| Formula | Space group | Case | Method | Remark | Result |
|---|---|---|---|---|---|
| Fe adatom at a close-packed Au(100) step | - | - | transition-state theory on RPBE with r²SCAN+rVV10's prefactor | the same calculation in r2SCAN+rVV10 missed its lab check on barriers | single-path hop rate of a step-attached adatom along the step foot at 25 °C 32000 s⁻¹; single-path hop rate of a step-attached adatom along the step foot at 100 °C 1.4e+06 s⁻¹; single-path hop rate of a step-attached adatom along the step foot at 250 °C 9.8e+07 s⁻¹; single-path hop rate of a step-attached adatom along the step foot at 400 °C 1.1e+09 s⁻¹ |
| hafnium zirconate | Pc | (V_{O}–H_{i}) defect complex, on the O site with 1 Hf + 2 Zr neighbours at a mean 2.11 Å, net spin 0 μB at charge -1 and 1 μB at charge -2, in a metastable form at charge -1 | r2SCAN | the host also self-traps holes; such values missed their lab check | full width at half maximum of the emission band at 0 K for hole capture at charge -2 0.47 eV |
| CH2CO/NiSi(010) (Ni/Si-terminated, axis convention b < a < c) | - | - | rev-vdW-DF2 | - | d(C_ads–Ni_surf), shortest 2.18 Å; d(C_ads–Si_surf), shortest 1.90 Å; d(O_ads–Si_surf), shortest 1.70 Å; C–H bond length in the adsorbate 1.09 Å; intra-adsorbate C–C bond length 1.39 Å; C–O bond length in the adsorbate 1.37 Å |
| aqueous cleavage of the Si-Ge bond of SiH2-Ge on an edge of a ten-atom cage cut from silicon and capped with H, as on a (100) face, with Si elsewhere (a cluster model of SiGe) by water | - | 3 further explicit waters, in pure water, direct path with no adduct | ωB97M-V/C-PCM//B3LYP-D4 | this method missed its lab check | Gibbs free energy of association of the separated reactants into the reactant complex at 25 °C 29.6 kJ/mol; Gibbs energy of the first transition state relative to the separated reactants (Si-O forms, Si-Ge breaks and 2 H transfers, 25 °C) 111.5 kJ/mol; relative Gibbs energy ΔG of the intermediate (bond cleaved, incoming group bound to the central atom, 25 °C, separated reactants as zero) 99.6 kJ/mol; G(TS2, 2 H transfers) − G(separated reactants) at 25 °C 109.1 kJ/mol; ΔG of the product complex vs. separated reactants (25 °C) -4.7 kJ/mol |